Task: estimate the GGA-PBEsol result for Cu3Au7 [P4/mmm].
Answer: elastic shear modulus 29 GPa and elastic modulus (E) 83 GPa

Q: What does r2SCAN+rVV10 give for Ti3Sn7O20 [Cmmm]?
A: The elastic shear modulus is 103 GPa and the elastic modulus (E) is 268 GPa.

Task: estimate the r²SCAN result for TiTaN2 [R-3m].
Answer: elastic shear modulus 168 GPa and elastic modulus (E) 428 GPa

Task: estimate the GGA-PBEsol result for ScZr2In [I4/mmm].
Answer: elastic shear modulus 44 GPa and elastic modulus (E) 114 GPa